Computed values

[LAK] PtPdSnSi (space group Pmc2_1) (remark: doubtful: it includes the strain energy of another functional's geometry): formation enthalpy = -0.34 eV/atom
[DFT (LDA)] MoSiC2 (space group P3m1): formation enthalpy = 0.18 eV/atom
[optB88-vdW] ZrMo2ReS8 (space group P3m1) (remark: doubtful: it includes the strain energy of another functional's geometry): formation enthalpy = -0.99 eV/atom
[DFT (r2SCAN)] SnSiO4 (space group Cmmm): formation enthalpy = -2.27 eV/atom
[DFT-PBEsol] VHf2NbO8 (space group I-4): formation enthalpy = -2.99 eV/atom
[DFT (LDA)] GaAlBAs3 (space group P3m1) (remark: doubtful: it includes the strain energy of another functional's geometry): formation enthalpy = -0.06 eV/atom
[DFT (LDA)] W2MoReS8 (space group Pm): formation enthalpy = -0.91 eV/atom
[revPBE] CdSbAlS4 (space group I-4) (remark: doubtful: it includes the strain energy of another functional's geometry): formation enthalpy = -0.48 eV/atom
[DFT (LDA)] Fe3Co (space group R-3m): formation enthalpy = 0.03 eV/atom
[DFT (LDA)] SnCd3Se2Te2 (space group Pm) (remark: doubtful): formation enthalpy = -0.33 eV/atom
[PET-OMat-S (machine-learned potential)] MgAg2 (space group Fd-3m): formation enthalpy = -0.08 eV/atom
[DFT-PBE] In2O3 (space group Pbcn): formation enthalpy = -1.52 eV/atom [lab value: In2O3 (cubic, Ia-3): formation enthalpy = -925.79 kJ/mol (298.15 K)]